Computed values

DFT (r2SCAN) run on Pu3Sn (space group P4mm), +1.5% biaxial strain parallel to (100), zero out-of-plane strain finished: net moment = 0.00 μB/atom
OFR2 run on ScTiCo2 (space group P4/mmm) finished: net moment = 0.28 μB/atom
DFT (r2SCAN) run on BaMn2Si2 (space group I4/mmm) (remark: doubtful: it relaxed to a cell whose proportions differ from the given one's by over 8%) finished: net moment = 0.00 μB/atom
DFT (LDA) run on MnPt2Se6 (space group C2/m), FM ordering finished: net moment = 0.33 μB/atom
WC run on cobalt metaphosphate (CoP2O6) (space group P-31m) (remark: not the ground state) finished: net moment = 0.33 μB/atom
LDA (VWN) run on NdHI2 (space group R3m) (remark: not the ground state) finished: net moment = 0.75 μB/atom
DFT (r2SCAN) run on ZrVS3Se (space group Pm) finished: net moment = 0.17 μB/atom
rev-vdW-DF2 run on ScMn2In4 (space group I4/mmm) finished: net moment = 0.85 μB/atom
DFT (LDA) run on ScVTa2O8 (space group P2), +3% isotropic strain within the (001) plane finished: net moment = 0.17 μB/atom
LDA+U run on RbLi2CrO4 (space group I-42m), ferromagnetic (110) planes stacked antiferromagnetically finished: net moment = 0.00 μB/atom
DFT (PBEsol) run on Ru2Cu7Al3 (space group I-4m2), +1% isotropic strain within the (001) plane finished: net moment = 0.03 μB/atom
vdW-DF2 run on Ni5Cu (space group P-6m2) finished: net moment = 0.41 μB/atom
PBEsol+U run on LaGdNi4Ga2 (space group P-6m2), P = 12 GPa finished: net moment = 0.89 μB/atom
DFT (LDA) run on CeMn3B2 (space group P6/mmm) finished: net moment = 0.62 μB/atom
HLE17 run on PdNi5 (space group P-62m), on the lattice of MnNi5 finished: net moment = 0.55 μB/atom
LAK run on AgCrTe2 (space group Cm) (remark: not the ground state) finished: net moment = 0.00 μB/atom
HSEsol run on HfVO4 (space group P-421m), on the lattice of HfNbO4 finished: net moment = 0.17 μB/atom
hybrid DFT (HSE06) run on Fe7Si2O12 (space group C2/c) finished: net moment = 1.43 μB/atom
hybrid DFT (HSE06) run on MnPd2Ag (space group P4/mmm), P = 16 GPa finished: net moment = 1.18 μB/atom
hybrid DFT (HSE06) run on Lu2CoCuO6 (space group R-3) finished: net moment = 0.20 μB/atom
DFT (PBEsol) run on Fe5Co4Pt (space group P4/mmm), ε = +3.6% along [001], all other strain components zero finished: net moment = 2.10 μB/atom
rev-vdW-DF2 run on TiMnTe4 (space group C2/m), -1.6% isotropic strain within the (100) plane finished: net moment = 0.43 μB/atom
PBEsol+SOC run on CoCu6 (space group R-3) finished: net moment = 0.20 μB/atom
vdW-DF run on Co4Pd4Pt5 (space group I4/m) finished: net moment = 0.82 μB/atom
DFT (r2SCAN) run on U2RuGa8 (space group P4/mmm), under uniaxial strain of +0.8% in the [001] direction (remark: not the ground state; doubtful) finished: net moment = 0.45 μB/atom
DFT (LDA) run on bixbyite manganese(III) oxide (space group Ia-3) finished: net moment = 1.40 μB/atom
r2SCAN+SOC run on BaCrF6 (space group Fm-3m) finished: net moment = 0.25 μB/atom
Hartree-Fock run on Sc3FeO6 (space group Cmc21), ferromagnetic (001) planes stacked antiferromagnetically finished: net moment = 0.00 μB/atom
DFT (r2SCAN) run on Co2Pt2Ni (space group Imm2), -2.25% biaxial strain parallel to (001), zero out-of-plane strain finished: net moment = 1.04 μB/atom
DFT (r2SCAN) run on CsErCdTe3 (space group Cmcm), under uniaxial strain of -0.75% in the [001] direction finished: net moment = 0.50 μB/atom
hybrid DFT (HSE06) run on CrPt2Zn (space group P4/mmm) finished: net moment = 0.00 μB/atom
DFT (r2SCAN) run on cobalt (Co) (space group Fm-3m) finished: net moment = 1.87 μB/atom; vs expt.: saturation moment per atom 1.7 μB (close-packed cubic)